Computed values

## In₅S₅Br in Pmn2₁
r2SCAN shifted to the HSE06 gap results
refractive index at long wavelengths: 2.68
electronic permittivity: 7.17
refractive index at 589 nm: 2.97
birefringence at long wavelengths: 0.094
birefringence at 589 nm: 0.168
onset of direct absorption at 1 per μm: 1.94 eV

## Ba₉Nb₂(N₃)N₉ in P1̄
r2SCAN shifted to the HSE06 gap results
refractive index at long wavelengths: 2.41
electronic permittivity: 5.81
refractive index at 589 nm: 2.67
birefringence at long wavelengths: 0.123
birefringence at 589 nm: 0.218
onset of direct absorption at 1 per μm: 2.31 eV

## NiGeSe₃ in C2/m
r2SCAN+rVV10 shifted to the HSE06 gap results
refractive index at long wavelengths: 3.02
electronic permittivity: 9.13
refractive index at 589 nm: 3.95
birefringence at long wavelengths: 0.249
birefringence at 589 nm: 0.591
onset of direct absorption at 1 per μm: 1.87 eV

## Ni(AsF6)2 in P-1
r2SCAN+U+rVV10 shifted to the HSE06 gap results
refractive index at long wavelengths: 1.49
electronic permittivity: 2.23
refractive index at 589 nm: 1.50
birefringence at long wavelengths: 0.004
birefringence at 589 nm: 0.004
Abbe number: 78

## CuNiP₂O₇ in C2
r2SCAN+U shifted to the HSE06 gap results
refractive index at long wavelengths: 1.76
electronic permittivity: 3.10
refractive index at 589 nm: 1.80
birefringence at long wavelengths: 0.116
birefringence at 589 nm: 0.140
Abbe number: 26

## BaSrGeO₄ in P2₁/m
r2SCAN shifted to the HSE06 gap results
refractive index at long wavelengths: 1.76
electronic permittivity: 3.10
refractive index at 589 nm: 1.79
birefringence at long wavelengths: 0.051
birefringence at 589 nm: 0.053
Abbe number: 48

## Mn15O28 in P-1
r2SCAN+U shifted to the HSE06 gap results
refractive index at long wavelengths: 2.49
electronic permittivity: 6.20
refractive index at 589 nm: 2.98
birefringence at long wavelengths: 0.451
birefringence at 589 nm: 0.583
onset of direct absorption at 1 per μm: 2.01 eV

## BaSrYNbO₆ in P1̄
r2SCAN shifted to the HSE06 gap results
refractive index at long wavelengths: 2.03
electronic permittivity: 4.13
refractive index at 589 nm: 2.08
birefringence at long wavelengths: 0.016
birefringence at 589 nm: 0.017
Abbe number: 31

## Li₂TeO₃ in P1̄
r2SCAN+rVV10 shifted to the HSE06 gap results
refractive index at long wavelengths: 1.83
electronic permittivity: 3.36
refractive index at 589 nm: 1.87
birefringence at long wavelengths: 0.151
birefringence at 589 nm: 0.169
Abbe number: 28

## Mg₂(PO₄)Cl in Pna2₁
r2SCAN shifted to the HSE06 gap results
refractive index at long wavelengths: 1.63
electronic permittivity: 2.67
refractive index at 589 nm: 1.65
birefringence at long wavelengths: 0.015
birefringence at 589 nm: 0.015
Abbe number: 70

## Na2ErYSe4 in P2/m
r2SCAN+rVV10 shifted to the HSE06 gap results
refractive index at long wavelengths: 2.36
electronic permittivity: 5.56
refractive index at 589 nm: 2.51
birefringence at long wavelengths: 0.125
birefringence at 589 nm: 0.170
onset of direct absorption at 1 per μm: 3.64 eV

## BaYMgNbO₆ in P1
r2SCAN shifted to the HSE06 gap results
refractive index at long wavelengths: 2.05
electronic permittivity: 4.22
refractive index at 589 nm: 2.10
birefringence at long wavelengths: 0.026
birefringence at 589 nm: 0.029
Abbe number: 33

## Rb₂LiPCl₆ in Fm3̄m
r2SCAN+rVV10 shifted to the HSE06 gap results
refractive index at long wavelengths: 1.99
electronic permittivity: 3.96
refractive index at 589 nm: 2.08
Abbe number: 13
onset of direct absorption at 1 per μm: 3.76 eV
calculated onset above band gap: 0.48 eV

## Rb₆OTe₂ in P3̄m1
r2SCAN+rVV10 shifted to the HSE06 gap results
refractive index at long wavelengths: 1.95
electronic permittivity: 3.79
refractive index at 589 nm: 2.06
birefringence at long wavelengths: 0.022
birefringence at 589 nm: 0.037
onset of direct absorption at 1 per μm: 2.61 eV

## PbCd₂Br₆ in C2/m
r2SCAN+rVV10 shifted to the HSE06 gap results
refractive index at long wavelengths: 2.07
electronic permittivity: 4.29
refractive index at 589 nm: 2.15
birefringence at long wavelengths: 0.074
birefringence at 589 nm: 0.084
Abbe number: 20

## MgRh₂RuO₆ in R3
r2SCAN shifted to the HSE06 gap results
refractive index at long wavelengths: 3.03
electronic permittivity: 9.19
refractive index at 589 nm: 3.05
birefringence at long wavelengths: 0.155
birefringence at 589 nm: 0.508
onset of direct absorption at 1 per μm: 1.77 eV